formula, space group, case, functional, remark, result, experiment
wurtzite aluminum nitride, P6₃mc, interstitial ruthenium atom (Ruᵢ), DD-RSH-CAM, a lower state may be missing; less sure for a partly filled d or f shell; this method missed its lab check, transition level above valence band (0/-1) 5.17 eV; transition level below conduction band (0/-1) 1.23 eV, -
4H-silicon carbide, P6₃mc, "manganese-for-silicon substitution (MnSi), in its lowest form at each charge", HSE06, not checked against measurements, transition level above valence band (+1/0) 1.05 eV; pressure coefficient of the transition level's height above the valence band (+1/0) 12 meV/GPa; pressure coefficient of the transition level's depth below the conduction band (+1/0) -9 meV/GPa, -
substitutional O on the Se site in freestanding GaSe monolayer, -, -, dielectric-dependent range-separated hybrid r2SCAN, depends on the cell's size; the defect holds the carrier little better than the perfect sheet does; such values missed their lab check, transition level above valence band (-1/-2) 3.89 eV; transition level below conduction band (-1/-2) -0.15 eV; transition level relative to the vacuum level (-1/-2) -2.90 eV, -
In adatom on free-standing monolayer 2H-MoS₂, -, -, r2SCAN+rVV10 with spin–orbit coupling, depends on the cell's size; a carrier spreads over the cell; such values missed their lab check, transition level above valence band (+1/0) 1.31 eV; transition level below conduction band (+1/0) 0.42 eV; transition level relative to the vacuum level (+1/0) -4.81 eV, -
monoclinic HfO2, P21/c, Ag on Hf's site, G0W0 from r2SCAN + r2SCAN relaxation energies, less sure for a partly filled d or f shell; the host's gap may be too narrow; not converged with the cell's size; not checked against measurements, transition level above valence band (+1/0) 0.83 eV; transition level above valence band (-1/-2) 2.13 eV; transition level above valence band (-2/-3) 3.04 eV, -
β-Si3N4, P63/m, "Sb on N's site, on the N site with 3 Si neighbours at a mean 1.74 Å, net spin 1 μB at charge +3 and 0 μB at charge +2, in a metastable form at charge +2", HISS, it has rearranged away from the named sites; this method missed its lab check, transition level above valence band (+3/+2) 0.88 eV; transition level below conduction band (+3/+2) 5.74 eV, -
AsGeSe, Pnna, silicon-for-selenium substitution (SiSe), G0W0 from r2SCAN + r2SCAN+rVV10 relaxation energies, not converged with the cell's size; not checked against measurements, transition level above valence band (+2/0) 0.56 eV, -
CdI2-type hafnium disulfide, -, interstitial chlorine atom (Clᵢ), HSE06, a lower state may be missing; the guest may have taken a host atom's site; this method missed its lab check, transition level above valence band (+1/-1) 1.35 eV; transition level below conduction band (+1/-1) 0.49 eV, -
rutile magnesium fluoride, P4₂/mnm, tungsten-for-magnesium substitution (WMg), HSE06, "spin-orbit coupling matters here, and is left out; less sure for a partly filled d or f shell; the carriers may be the host's own; a charge may not be stable; the host's gap may be too narrow", transition level above valence band (+4/+3) 0.37 eV; transition level below conduction band (+4/+3) 9.10 eV; transition level above valence band (+3/+2) 1.72 eV; transition level below conduction band (+3/+2) 7.75 eV, -
cuprite cuprous oxide, -, arsenic-for-oxygen substitution (AsO), HSE06, "spin-orbit coupling matters here, and is left out; not checked against measurements", transition level above valence band (+1/0) 0.24 eV; transition level below conduction band (+1/0) 1.79 eV; transition level above valence band (0/-1) 0.56 eV; transition level below conduction band (0/-1) 1.47 eV, -
B-tantalum pentoxide, -, niobium-for-tantalum substitution (NbTa), r2SCAN with HSE06 band edges, less sure for a partly filled d or f shell; the host's gap is unsure, transition level above valence band (0/-1) 4.29 eV; transition level below conduction band (0/-1) 0.45 eV, -
alpha-TeO2, P41212, S on O's site, HSE06, the host's gap may be too narrow, transition level above valence band (+4/0) 1.41 eV; transition level below conduction band (+4/0) 2.79 eV; transition level above valence band (0/-2) 3.27 eV; transition level below conduction band (0/-2) 0.94 eV, -
IGZO, P2/m, "hafnium–vacancy defect pair (HfIn–VO), with its cations ordered, on the In site with 6 O neighbours at a mean 2.19 Å and the O site with 1 Ga + 3 In neighbours at a mean 2.15 Å, net spin 0 μB at charge +3 and 1 μB at charge +2", r2SCAN, one charge is never the lowest (negative U); the pair isn't bound at some charges; this method missed its lab check, transition level above valence band (+3/+2) 1.67 eV; transition level below conduction band (+3/+2) 0.12 eV, -
diamond cubic Si, Fd-3m, "In on Si's site next to a vacancy of Si, in its lowest form at each charge", HSE06, the spin is unsure, transition level above valence band (0/-1) 0.59 eV; pressure coefficient of the transition level's height above the valence band (0/-1) 1 meV/GPa; pressure coefficient of the transition level's depth below the conduction band (0/-1) -19 meV/GPa, -
an extra Ir atom in amorphous SiO2, -, mean over cells' lowest sites, DD-PBE0 on r2SCAN geometries, not checked against measurements; a learned potential made the glass; this method may prefer other sites, transition level above valence band (+3/+2) 1.93 eV; transition level above valence band (+2/+1) 3.93 eV, -
α-quartz germanium dioxide, -, interstitial magnesium atom (Mgᵢ), DD-RSH-CAM, a lower state may be missing; the host's gap may be too wide; this method missed its lab check, transition level above valence band (+2/0) 5.98 eV; transition level below conduction band (+2/0) 2.69 eV, -
In on Sn's site in free-standing monolayer SnO, -, -, HSE06, the defect holds the carrier little better than the perfect sheet does; an unsure charge correction; such values missed their lab check, transition level above valence band (-1/-2) 4.32 eV; transition level below conduction band (-1/-2) -0.33 eV; transition level relative to the vacuum level (-1/-2) -1.78 eV, -
zircon-type hafnium silicate, -, "manganese-for-hafnium substitution (MnHf), in its lowest form at each charge", HSE06, not checked against measurements, transition level above valence band (-1/-2) 2.92 eV; pressure coefficient of the transition level's height above the valence band (-1/-2) 60 meV/GPa; pressure coefficient of the transition level's depth below the conduction band (-1/-2) -35 meV/GPa, -
rutile tin dioxide, -, "fluorine–vacancy defect pair (FO–VO), in its lowest form at each charge", r2SCAN, the pair may not be bound; its two charges lie on unlike sites or axes; not checked against measurements, transition level above valence band (+3/+1) 1.03 eV; pressure coefficient of the transition level's height above the valence band (+3/+1) 2 meV/GPa; pressure coefficient of the transition level's depth below the conduction band (+3/+1) 51 meV/GPa, -
substitutional defect Ta_Zr in an unsupported 1T-ZrS₂ sheet one monolayer thick, -, -, r2SCAN+rVV10 with spin–orbit coupling, such values missed their lab check, transition level above valence band (-1/-2) 1.93 eV; transition level below conduction band (-1/-2) -0.44 eV; transition level relative to the vacuum level (-1/-2) -4.82 eV, -
cubic indium phosphide, F4̄3m, "arsenic-for-indium substitution (AsIn), in its lowest form at each charge", DD-r2SCAN, -, transition level above valence band (+2/+1) 0.59 eV; pressure coefficient of the transition level's height above the valence band (+2/+1) 13 meV/GPa; pressure coefficient of the transition level's depth below the conduction band (+2/+1) 75 meV/GPa, -
alpha-quartz silica, -, "interstitial gold atom (Auᵢ), net spin 1 μB at charge 0 and 0 μB at charge -1, in a metastable form at charge -1", HISS, one charge is never the lowest (negative U); this method missed its lab check, transition level above valence band (0/-1) 5.69 eV; transition level below conduction band (0/-1) 3.28 eV, -
extra barium atom in organosilicate glass (SiCOH) in which every Si bears one methyl group, -, mean over cells' lowest sites, PBEsol on r2SCAN geometries, not checked against measurements; the glass is a bond-switching model, transition level above valence band (+2/0) 3.21 eV, -
wurtzite gallium nitride, P6₃mc, "beryllium-for-gallium substitution (BeGa), net spin 1 μB at charge 0 and 0 μB at charge -1", HSE06, this level is far from its measurements, transition level above valence band (0/-1) 0.42 eV; transition level below conduction band (0/-1) 2.80 eV, "GaN (P63mc): defect level above the valence band 127 meV (for Be, acceptor, Be-implanted and annealed, variable temperature Hall), defect level above the valence band 1.1 eV (for Be, acceptor, approximate, from broad PL band assuming conduction band to acceptor recombination, photoluminescence)"